Simulation summary

We ran r2SCAN on HSE06 geometries on substitutional aluminum complexed with carbon in an interstitial position in Si (charge 0, spin 1/2, about C2v symmetry, nucleus: Si with 4 Si at 2.33 to 2.36 Å, 3.24 Å from the atom with the most spin, mean of 4 alike) (remark: the isotropic part lacks core polarization) and found that its isotropic part of the ²⁹Si hyperfine tensor is -36.1 MHz and its b(²⁹Si) (A∥ = a + 2b) is -4.44 MHz.

We ran r2SCAN on HSE06 geometries on a substitutional copper impurity at the silicon site in alpha-quartz SiO$_{2}$ [#154] (charge -2, spin 1/2, about C2 symmetry, nucleus: Si with 4 O at 1.56 to 1.65 Å, 3.12 Å from the atom with the most spin, mean of 2 alike) (remark: the isotropic part lacks core polarization) and found that its isotropic part of the ²⁹Si hyperfine tensor is -4.28 MHz and its b(²⁹Si) (A∥ = a + 2b) is -0.84 MHz.